Calculated properties

211 MAX phase vanadium aluminum carbide, +1.5% [11̄00] uniaxial strain by PET-MAD-S 1.6 (machine-learned potential) → strain-induced change in total energy 2.278 meV/atom, longitudinal stress in uniaxial tension (+) or compression (−) 4.105 GPa
TaNbCuAl₃ [#160], +1% [11̄00] uniaxial strain by DFT-HSE06 → strain-induced change in total energy 1.291 meV/atom, longitudinal stress in uniaxial tension (+) or compression (−) 2.934 GPa